Computed values

Within r²SCAN+rVV10, Hf$_{2}$La$_{2}$O$_{5}$Se$_{2}$ (I4/mmm, tetragonal) is found to have a hole mass (harmonic mean over directions) of 0.569 m_e.

A two-dimensional structure of ScSe$_{2}$ (P$\bar{1}$, triclinic) (number of layers: 2) was studied in SCAN+rVV10, where its hole mass (harmonic mean over directions) equals 1.221 m_e.

InScK$_{2}$O$_{4}$ (P2/m, monoclinic) was studied in DFT (r2SCAN) (remark: doubtful), where its hole mass (harmonic mean over directions) equals 1.311 m_e.

chalcopyrite BeCN$_{2}$ was studied in hybrid DFT (HSE06), where its hole mass (harmonic mean over directions) equals 0.549 m_e.